Computed values

| compound | space group | system | theory | remark | result |
|---|---|---|---|---|---|
| sinoite (disilicon dinitride oxide) | - | Si-site Ti (Ti_Si), net spin 0 μB at charge 0 and 1 μB at charge -1 | HISS | such values missed their lab check | E_rel (q = 0, from the q = -1 geometry) 1.06 eV; Huang–Rhys factor on the q = 0 potential energy surface, starting from the q = -1 structure 18; effective phonon frequency ħΩ for charge state 0 in the 0/-1 configuration coordinate diagram 50 meV; E_rel (q = -1, from the q = 0 geometry) 1.05 eV; Huang–Rhys factor on the q = -1 potential energy surface, starting from the q = 0 structure 19; effective phonon frequency ħΩ for charge state -1 in the 0/-1 configuration coordinate diagram 48 meV |
| the gas-phase protolysis TiF4 + CH3CH2OH → Ti(CH3CH2O)F3 + HF | - | - | ωB97M-V//ωB97X-D3(BJ) | - | Eckart tunneling correction factor for the highest transition state at 100 °C 1.1; Eckart tunneling correction factor for the highest transition state at 200 °C 1.1; Eckart tunneling correction factor for the highest transition state at 300 °C 1; Eckart tunneling correction factor for the highest transition state at 400 °C 1 |
| 1L-PtS2 on polar 1L-Al2Te3 (α-In2Se3 type) | - | 2×2 on √3×√3 cells, rotated by 30°, the polar layer strained to fit, the polar layer's dipole towards PtS2, which lies on its fourfold side | rev-vdW-DF2 | not checked against measurements; rough, as the gap is nearly or fully closed; sensitive to the choice of valence shells | interlayer binding energy 14.61 meV/Å²; vertical distance between the nearest atomic planes of adjacent layers 3.470 Å |
| molybdenum phosphide | P-6m2 | vacancy-assisted Sn migration, on P's site, paired with a vacancy of P | DFT-r2SCAN | - | Bader atomic charge of tin in the transition-state configuration -0.02 e; transition-state tin magnetic moment 0 Bohr magnetons; defect relaxation volume in the saddle-point configuration 7.6 Å^3; minimum Sn-Mo distance at the transition state 2.47 Å; minimum Sn-P distance at the transition state 2.48 Å |
| rutile germanium dioxide | P42/mnm | N–As complex (N_O–As_Ge), in its lowest form at each charge | DD-r2SCAN | not checked against measurements | minimum principal component of the elastic dipole tensor for q = 0 (positive = expansive) 0.2 eV; intermediate principal elastic dipole component, charge 0 (sign convention: positive = expansive) 0.5 eV; maximum eigenvalue of the elastic dipole tensor P_ij for q = 0 (positive = expansive) 1.7 eV |
| gas-phase silylation Rh(Me-amd)(CO)2 + Si2H6 → Rh(SiH3)(CO)2 + SiH3N(C(CH3)(NCH3))(CH3) | - | Me-amd: N,N'-dimethylacetamidinate | PW6B95-D3(BJ)//ωB97X-D3(BJ) | not checked against measurements | heat of reaction ΔH at 298 K 18.9 kJ/mol |
| amorphous indium gallium zinc oxide with an atomic ratio of In:Ga:Zn = 2:3:1 | - | nearest metal to an H on metal at an O vacancy holding two H (charge 0) | LAK ΔSCF on r2SCAN geometries | not checked against measurements; a learned potential made the glass; some sites include a lasting rearrangement of the glass | Ga 2p core-level shift (CLS) averaged over 9 Ga sites and referenced to the mean Ga binding energy in the defect-free film -0.21 eV; lowest shift in Ga 2p core-electron binding energy (ΔCEBE) among 9 gallium sites, measured from the gallium mean in the defect-free film -0.59 eV; shift in Ga 2p core-electron binding energy (ΔCEBE) from the Ga average of the film without defects, maximum of 9 gallium sites 0.05 eV; 1-sigma scatter of the Ga 2p core-electron binding energy shift (ΔCEBE) across 9 sites where the atom concerned is gallium 0.21 eV; In 3d core-level shift (CLS) averaged over 5 In sites and referenced to the mean In binding energy in the defect-free film 0.00 eV; lowest shift in In 3d core-electron binding energy (ΔCEBE) among 5 indium sites, measured from the indium mean in the defect-free film -0.23 eV |
| alpha-cristobalite SiO2 (101) surface carrying 4.9 × 10¹⁴ single silanols/cm² | - | band of the O-H stretch of hydrogen-bonded OH bonded to Si (one mode per cell) at the reacting site after the step O-SiMe3* + HfCl4 → O-HfCl3* + SiMe3Cl (earlier: SiMe3(NMe2) binds at O-H and loses NMe2 as HNMe2), 1.6 nm² cell | DFT-PBEsol | not checked against measurements; the product may have lower forms | infrared intensity per cell for polarization perpendicular to the surface 130 km/mol |
| reactant complex of the gas-phase abstraction Rh(EtCp)(chd) + F → Rh(cyclo[C(CHCH3)CHCHCHCH])(chd) + HF | - | doublet; chd: 1,3-cyclohexadiene | r2SCAN-D4//ωB97X-D3(BJ) | not checked against measurements | enthalpy minus the summed enthalpies of the isolated reactants, all at 298 K -260.4 kJ/mol |
| Si0.5Ge0.5(001)/SiO2 interface with Si0.5Ge0.5 pseudomorphically strained to Si | - | Si dangling bond (backed by two Si and one Ge, a centre of the Pb family) with N in place of the Si near the interface, 0.9 Å into the Si0.5Ge0.5 from interface 1 | HISS | one site in one model; one charge is only metastable; the same calculation in HSE06 missed its lab check | thermodynamic charge transition level ε(0/-1) referenced to the Si0.5Ge0.5 valence band maximum 1.59 eV; thermodynamic charge transition level ε(0/-2) referenced to the Si0.5Ge0.5 valence band maximum 1.47 eV; thermodynamic charge transition level ε(-1/-2) referenced to the Si0.5Ge0.5 valence band maximum 1.35 eV |
| nickel trialuminide | Pnma | cementite-type structure, axes c < a < b, in tension along [010], other stresses relaxed | DFT-PBEsol | - | σ_true at 1% tensile strain 1.54 GPa; σ_true at 2.5% tensile strain 3.97 GPa; σ_true at 5% tensile strain 7.55 GPa; σ_true at 7.5% tensile strain 9.50 GPa; σ_true at 10% tensile strain 11.7 GPa |
| aqueous Si-O scission with F⁻ as the etching species (SiF3-OSiH3 cluster for SiO2) | - | 4 further explicit waters, etchant at 1 mol/L, associative path | DLPNO-CCSD(T)/CBS//B3LYP-D4 plus ωB97M-V/SMD solvation | this method missed its lab check | Gibbs free energy barrier at 25 °C (largest rise from the reactants or any preceding minimum) 45.7 kJ/mol; per-bond log10 TST rate (rate in s⁻¹) for 1 M etchant at T = 25 °C 4.8 |
| amorphous oxide of In and Ga in the atomic ratio 1:1 | - | O atom (neighbours Ga at 1.82 Å (which has 5 O), In at 2.19 Å (5 O), In at 2.23 Å (6 O), In at 2.58 Å (7 O); 2.36 Å from the defect) at an O vacancy with one H 2.4 Å away (charge -1; as H on metal; the missing O was bonded to 1 In and 2 Ga; the metals nearest to the vacant site are Ga at 1.3 Å, In at 1.9 Å, Ga at 2.2 Å, Ga at 3.6 Å and In at 3.6 Å) | LAK on r2SCAN geometries | such values missed their lab check; a learned potential made the glass; metals trap two of the electrons, and in HSE06 such forms are almost never as stable as charge +1 | NQCC C_Q for ¹⁷O 2.20 MHz; asymmetry η_Q of the quadrupole coupling tensor 0.49 |
| interfacial diffusion of Be at the Rh(111)/α-quartz SiO2(0001) coincidence interface with O termination | - | matched at 13:4 surface cells, rotated by 13.9°, SiO2 strained by -1.5% and -1.5% | DFT-r2SCAN | this method missed its lab check; an idealized interface | migration energy of the Be interstitial or interstitialcy along [-101] 1.48 eV; migration energy of the Be interstitial or interstitialcy along [1-21] 1.48 eV |
| dissociation of Al(CH3CH(CH2)CH3)3Cl* into Al(CH3CH(CH2)CH3)2Cl* and CH3CH(CH2)CH3* on Al-terminated Ni2Al3(10-11) | - | - | RPBE//rev-vdW-DF2 | an earlier saddle may be higher | activation barrier relative to the adsorbed reactant 0.35 eV |
| C | Fd-3m | Te on C's site next to a vacancy of C, in the lowest form on its migration path | DFT-PBEsol | depends on the cell's size; the same calculation in r2SCAN missed its lab check | minimum principal component of the elastic dipole tensor for q = 0 (positive = expansive) -4.5 eV; intermediate principal elastic dipole component, charge 0 (sign convention: positive = expansive) 45.9 eV; maximum eigenvalue of the elastic dipole tensor P_ij for q = 0 (positive = expansive) 45.9 eV |
| an O vacancy with added Se near the interface of amorphous SiO2 on amorphous InGaZnO4 | - | 1.3 Å into the amorphous InGaZnO4 from interface 1 | DFT-r2SCAN | one site in one model; a lower structure may be missing; includes a wider rearrangement of the stack; an unsure charge correction; not checked against measurements | Se binding energy with E_F at the valence band edge of a-InGaZnO4 (free-atom reference, positive = bound) 3.79 eV; selenium binding energy (positive when bound, relative to the free atom) for a midgap Fermi level in amorphous InGaZnO4 2.28 eV |
| amorphous indium gallium zinc oxide with an atomic ratio of In:Ga:Zn = 4:1:1 | - | In atom (bonded to 6 O at 2.12 to 2.28 Å) (the higher in coupling of 2 such), defect-free, quenched sample 6 | DFT-r2SCAN | such values missed their lab check, which had only other elements; a learned potential made the glass | indium-115 quadrupolar coupling C_Q 170 MHz; asymmetry η_Q of the quadrupole coupling tensor 0.78 |
| diamond cubic Si | Fd-3m | Pt on Si's site next to interstitial Li, net spin 1 μB at charge 0 and 2 μB at charge -1 | DFT-HSE06 | the spin is unsure; such energies were too low in their lab check | vertical emission energy for radiative capture of an electron by the defect in charge state 0 0.12 eV; vertical photoionisation energy for electron release from charge state -1 0.34 eV; E_em for hole capture at q = -1 (vertical, if radiative) 0.80 eV; vertical photoionisation energy for hole release from charge state 0 1.02 eV |
| β-Si3N4(0001) slab terminated by 6.0 NH2 and 6.0 NH per square nanometer of surface | - | surface N atom (bonded to H and Si, and to Si of the adsorbate; donating an H bond to N; level with the adsorbate-free surface's top heavy atom) beside the adsorbed product of the step N-H* + SiH3(NSi2H6) → N-SiH2(NSi2H6)* + H2, coverage 0.67 per nm² | HSE06 ΔSCF on r2SCAN+rVV10 geometries | its lab check passed, but had no case like this; the product may have lower forms | N 1s core ionization energy (relative to the vacuum level of the surface with no adsorbate, calibrated using one experimental peak) 401.45 eV; N 1s binding energy shift relative to the substrate peak 1.01 eV |
| Be-for-W substitution in amorphous WSi2 | - | mean over sites | DFT-r2SCAN | not checked against measurements; a learned potential made the glass; some hops differ from the host atom's; only 2 sites gave a value; sites were chosen for an easy hop of the host's atom | binding energy with an adjacent tungsten vacancy, positive when binding is favorable 0.08 eV; relative activation energy for vacancy hopping vs W (barrier difference less binding) -1.15 eV |
| pristine Pt(111) | - | C atom (in C6H5CoO; bonded to O and Co, and to Pt of the surface) of the adsorbed product of the step CoCp(CO)2 → Co(C5H5)(CO)* + CO*, coverage 0.94 per nm² | PBEsol ΔSCF on r2SCAN+rVV10 geometries | its lab check passed, but had no case like this; not fully relaxed in its magnetic state; the product may have lower forms | E_B(C 1s) (E_F = 0, calibrated to one experimental line) 285.82 eV |
| a-InGaZnO4 functionalized with OH at 6.9 groups/nm² | - | surface O atom (bonded to H and In, and to Ga of the adsorbate; donating an H bond to O; 2.0 Å below the adsorbate-free surface's top heavy atom) beside the adsorbed product of the step O-H* + O-GaEt2* → (O)2GaEt* + C2H6 (earlier: GaEt3 binds at O-H and loses Et as C2H6), coverage 0.86 per nm² | PBEsol ΔSCF on r2SCAN+rVV10 geometries | its lab check passed, but had no case like this; one small patch, and a learned potential made the glass; the surface is metastable, as it has a lower form; the product may have lower forms | O 1s core ionization energy (relative to the vacuum level of the surface with no adsorbate, calibrated using one experimental peak) 536.08 eV; O 1s binding energy shift relative to the substrate peak 1.44 eV |
| amorphous In-Ga oxide (In:Ga = 2:1) | - | O atom (neighbours Ga at 1.86 Å (which has 4 O), Ga at 2.08 Å (4 O), In at 2.13 Å (5 O), In at 2.47 Å (6 O); 2.46 Å from the defect) at an O vacancy (charge 0; the missing O was bonded to 1 In and 2 Ga; nearest metals In at 1.8 Å, Ga at 1.8 Å, Ga at 2.7 Å, Ga at 3.0 Å and In at 3.6 Å) | HSE06 ΔSCF on r2SCAN geometries | not checked against measurements; a learned potential made the glass; the structure isn't a minimum in HSE06; it may ionize in a larger cell | O 1s core-level binding energy shift relative to the O average in the defect-free film 0.29 eV |
| amorphous oxide of Ga and Zn in the atomic ratio 5:1 | - | Ga atom (bonded to 4 O; 2.93 Å from the defect) at an O vacancy (charge 0; the missing O was bonded to 3 Ga; nearest metals Ga at 1.5 Å, Ga at 1.7 Å, Ga at 2.9 Å, Ga at 3.0 Å and Zn at 3.5 Å) | DFT-r2SCAN | not checked against measurements; a learned potential made the glass; with the core hole its sign may differ | initial-state ΔBE(Ga 1s) vs. the Ga mean in the defect-free film 0.12 eV; initial-state Ga 1s core-level binding energy shift relative to the same atom in the defect-free structure 0.00 eV |
| initially clean Pd(111) after adsorption of 11.4 Cl atoms per nm² | - | 0.79 nm² cell | rev-vdW-DF2//r2SCAN+rVV10 | a rebuilt layer, which a real surface needn't reach; its electronic state is in doubt; r2SCAN+rVV10 missed its lab check on level shifts; r2SCAN+rVV10's magnetism here may be an artefact | Φ 6.00 eV; change in work function from the unmodified surface 0.50 eV |
| β-gallium oxide | - | Ga-site Re (Re_Ga), charge +2, spin 1, on the Ga site with 6 O at a mean 2.00 Å, about C1 symmetry, nucleus: Ga with 4 O at 1.81 to 1.90 Å, 3.42 Å from the atom with the most spin | DD-PBE0 on HSE06 geometries | the isotropic part lacks core polarization | ⁶⁹Ga isotropic hyperfine coupling 16.1 MHz; anisotropic part (A∥ − a_iso)/2 of the ⁶⁹Ga hyperfine interaction 1.64 MHz |
| MFM capacitor at 0 V (ferroelectric: tetragonal P4mm PbZr0.5Ti0.5O3 (001), both electrodes: Cu (001)) | - | 16 cation planes thick, ending in (Zr,Ti)O2 below and PbO above, ordered alloy, fcc Cu strained to fit the film, single domain, polarized toward the top interface | RPBE on r2SCAN+rVV10 geometries | not checked against measurements | out-of-plane E-field in the film (negative if depolarizing) -1.4 MV/cm |
| CH3CN on CoSi2(111) with Si termination and an Co precoverage of 2.7 per nm² | - | 1.12 nm² cell | optB88-vdW//rev-vdW-DF2 | the same calculation in rev-vdW-DF2 missed its lab check on clean surfaces | E_ad (negative = bound) -1.27 eV; ΔΔE_ads vs. clean surface (positive = weaker binding) -0.09 eV |
| ligand-exchange pathway from HfH3F + BH3 to HfH4 + BH2F in the gas phase | - | - | ωB97M-V//ωB97X-D3(BJ) | not checked against measurements | heat of reaction ΔH at 298 K 103.2 kJ/mol; Gibbs free energy of reaction at 100 °C and 1 bar 103.3 kJ/mol; Gibbs free energy of reaction at 200 °C and 1 bar 103.4 kJ/mol; Gibbs free energy of reaction at 300 °C and 1 bar 103.6 kJ/mol; Gibbs free energy of reaction at 400 °C and 1 bar 103.8 kJ/mol |
| carbon diffusion along the Σ11 (113)[1-10] symmetric tilt grain boundary in face-centered cubic gold | - | - | RPBE | the same calculation in r2SCAN missed its lab check | E(substitutional C) − E(most stable C state there) 0.13 eV; relative energy of interstitial C, referenced to the most stable C state there 0.00 eV |
| (Ca, Ta) co-doped monoclinic HfO2 (P21/c) with 3.12% Ca and 6.25% Ta on the cation sites | - | stress-free, one quasi-random Hf29Ta2CaO64 cell | DFT-PBEsol | not checked against measurements | total energy relative to the ferroelectric orthorhombic phase (Pca21) -57.8 meV per formula unit |